DFT results

With HSE06 hybrid DFT, we obtain for TeCl2 [Pnn2] a theoretical band gap of 1.39 eV. Calculations on Ca2RuH4 [I4/mmm] with r2SCAN meta-GGA yield a formation energy of -0.56 eV per atom. With r2SCAN+rVV10, we obtain for LaH [Fm-3m] a spin polarisation of the current, negative for the minority spin of 0.0 %, a root-mean-square Fermi velocity of 5.69 10⁵ m/s, a lowest plasma frequency of any direction of 4.13 eV, a resistivity times mean free path of 16.6 10⁻¹⁶ Ω m², a resistivity times mean free path, along the best axis of 16.6 10⁻¹⁶ Ω m² and a resistivity times mean free path, along the worst axis of 16.6 10⁻¹⁶ Ω m². With r2SCAN meta-GGA, we obtain for CaY2Sb2Te3 [I4/mmm] a magnetic moment of 0.00 μB per atom. Calculations on CsAsF4 [P21] with r2SCAN meta-GGA yield a theoretical band gap of 5.23 eV. Calculations on KCaTaS4 [Pnma] with an independent-particle absorption spectrum (r2SCAN+rVV10, shifted to HSE06's gap) yield a birefringence at 589 nm of 0.131, a refractive index at 589 nm of 2.15 and a theoretical height of the onset of absorption above the band gap of 0.00 eV. With r2SCAN meta-GGA, we obtain for ThTe4 [P4/mcc] a width of the hyperbolic range of photon energy of 0.00 eV, a chroma C* of 5, a lightness L* of 72, a redness a* of -4, a yellowness b* of 3 and a share of sunlight that a flat surface absorbs of 58 %. Calculations on Pb2HfTiO6 [P4mm] with r2SCAN meta-GGA yield a volume of 13.6 Å³ per atom. With r2SCAN meta-GGA, we obtain for half-Heusler LiAlSn a magnetic moment of 0.00 μB per atom. With r2SCAN meta-GGA, we obtain for sulvanite (Cu3VS4) a formation energy of -0.72 eV per atom. Calculations on Ga4As3P [P-43m] with r2SCAN+rVV10 yield a density of 5.08 g/cm³, an energy above competing phases of 6 meV/atom and a cohesive energy of 3.56 eV/atom. With PET-OMAD, harmonic (on a structure that the potential relaxed and DFT didn't), we obtain for Y2IrPtP2 [P-6m2] a lowest optical phonon at Γ (negative if imaginary) by a learned potential of 76 cm⁻¹, a highest phonon at Γ without the LO shift by a learned potential of 347 cm⁻¹, a lowest phonon among the waves that double the cell (negative if imaginary) by a learned potential of 41 cm⁻¹, a most imaginary phonon (negative, or 0 if there is none) by a learned potential of 0 cm⁻¹, a top of the phonon spectrum by a learned potential of 384 cm⁻¹ and a mean phonon frequency by a learned potential of 173 cm⁻¹. Calculations on CaMgTi2O6 [P4_2mc] with r2SCAN meta-GGA yield a magnetic moment of 0.00 μB per atom. With DFT (PBEsol), we obtain for LiOsPt2 [P-6m2] a resistivity at 300 K of a square wire 8 nm wide of 11.5 μΩ cm. Calculations on ThPd3 [Pm-3m] with r2SCAN meta-GGA yield a volume of 18.5 Å³ per atom. Calculations on DyThN2 [R-3m] with PBEsol, quasi-harmonic to first order yield a mean linear thermal expansion from 300 to 1000 K by PBEsol of 7.9 10⁻⁶/K, a mean linear thermal expansion at 300 K by PBEsol of 7.1 10⁻⁶/K, a mean Grüneisen parameter at 300 K by PBEsol of 1.59 and a thermal pressure coefficient at 300 K by PBEsol of 3.72 MPa/K. Calculations on Li2Mg2In [R3m] with r2SCAN meta-GGA yield a share of sunlight that a flat surface absorbs of 31 %, a plasmonic quality −ε1/ε2 at 300 nm of 2.47, a reflectance at 300 nm of 78 %, a transmittance of daylight through a film 10 nm thick of 17 %, a contrast of the reflectance between polarisations at 300 nm of 1 points and a ratio of the second-greatest to the greatest of the three principal plasma energies of 1. With r2SCAN meta-GGA, we obtain for KInH3 [Pm-3m] a formation energy of -0.04 eV per atom. Calculations on RbHg2 [Imma] with DFT (PBEsol) yield a coherence length without defects of 403 nm, a product of λ and the phonons' mean square energy of 18 meV², a spread of the superconducting gap over the Fermi surface of 84 %, a London penetration depth without defects of 66 nm and a logarithmic mean energy of the phonons that couple of 4.1 meV. Calculations on Ir5PtBe3 [I4mm] with r2SCAN meta-GGA yield a volume of 12.0 Å³ per atom. Calculations on CsPaF6 [R-3] with HSE06 hybrid DFT yield a theoretical least direct gap of 6.75 eV. With r2SCAN meta-GGA, we obtain for Ba3Ge2S [Cmmm] a volume of 34.1 Å³ per atom. Calculations on Ba2NI [R-3m] with G0W0 from r2SCAN (with r2SCAN's spin-orbit coupling added) yield a theoretical least direct gap by G0W0 with spin-orbit coupling of 2.07 eV and a theoretical excess of the least direct gap over the band gap by G0W0 with spin-orbit coupling of 0.00 eV. Calculations on Ca3PdO4 [Immm] with r2SCAN+rVV10 yield a density of 4.60 g/cm³, an energy above competing phases of 49 meV/atom and a cohesive energy of 5.41 eV/atom. With vdW-DF-cx, we obtain for K7O2Br3 [I4/mmm] a density of 2.54 g/cm³ and an energy above competing phases of -1 meV/atom. Calculations on RbBr2Cl [R3m] with r2SCAN+rVV10 with independent particles and HSE06's gap, at long wavelengths yield a long-wave birefringence by independent particles of 0.913 and a long-wave refractive index by independent particles of 2.00. With DD-r2SCANH with spin-orbit coupling, we obtain for LiAuF4 [P42/m] an excess of the least direct gap over the band gap by DD-r2SCANH of 0.03 eV. With r2SCAN+rVV10, we obtain for In3I2Br [P-3m1] a magnetic moment of 0.00 μB per atom. Calculations on K2Au [Fm-3m] with r2SCAN meta-GGA yield a least plasma energy over polarisations of 2.21 eV, a share of sunlight that a flat surface absorbs of 62 %, a plasmonic quality −ε1/ε2 at 633 nm of 0.63, a reflectance at 633 nm of 50 % and a transmittance of daylight through a film 10 nm thick of 76 %. With r2SCAN meta-GGA, we obtain for SrPb2Sn [P4/mmm] a density of 8.46 g/cm³, an energy above competing phases of 35 meV/atom, a cohesive energy of 3.09 eV/atom and a states at Fermi level of 0.23 per eV per atom. Calculations on K2SnS3 [Cmc2_1] with r2SCAN+rVV10 yield a static dielectric constant of 8.1. Calculations on Tl2CdAs2Te5 [P3m1] with r2SCANh yield a magnetic moment of 0.00 μB per atom.